Computed values

- bare Ir(111), band of the C-C stretch of CH2 bonded to C and Ir (one mode per cell) at the reacting site after the step Ru(EtCp)2 → C14H17Ru* + H* (Ru(EtCp)2 dissociates at a C-H bond of an ethyl's CH3), 1.0 nm² cell: r²SCAN+rVV10 (remark: such values missed their lab check in r2SCAN+rVV10; the product may have lower forms) harmonic vibrational wavenumber ν̃ 993 1/cm
- an N dangling bond (backed by three Ga) with Se in place of the N near the interface of SiO2 on the polar faces of Al0.25Ga0.75N, 1.1 Å into the Al0.25Ga0.75N from interface 2, the N face, (000-1), of Al0.25Ga0.75N against SiO2: HSE06 (remark: one site in one model; the defect moves or rebonds away from this site) total spin magnetic moment (q = +2) 0.00 μB, shortest interatomic distance from the Se atom to a bonded neighbour, O, charge state +2 1.758 angstrom, atomic charge of Se in the intrinsic atomic orbital basis, charge state +2 0.56 e
- amorphous InZnO_x (In/Zn = 1/3), O atom (bonded to 3 In and 1 Zn; 2.92 Å from the defect) at interstitial H (charge +1; as a hydroxyl; nearest metals Zn at 2.3 Å, Zn at 2.5 Å, In at 2.8 Å, In at 2.8 Å and In at 3.0 Å): LAK on r²SCAN geometries (remark: such values missed their lab check; a learned potential made the glass; includes a lasting rearrangement of the glass) oxygen-17 quadrupolar coupling C_Q -3.02 MHz
- GaAl7N8 (space group Cm), Nb on Al's site, an ordered alloy, on the 4b site with 4 N neighbours at a mean 1.89 Å: HSE06 (remark: less sure for a partly filled d or f shell; the host's gap may be too narrow) (2+/+) double donor level above the valence band 2.71 eV, (2+/+) double donor level below the conduction band 2.52 eV, (+/0) donor level above the valence band 3.50 eV, (+/0) donor level below the conduction band 1.73 eV